Simulation summary

monoclinic Bi2OF4 [C2/c]
functional: r2SCAN+rVV10
rms displacement along one axis at 0 K (Bi): 0.032 Å
rms displacement along one axis at 0 K (O): 0.054 Å
rms displacement along one axis at 0 K (F): 0.067 Å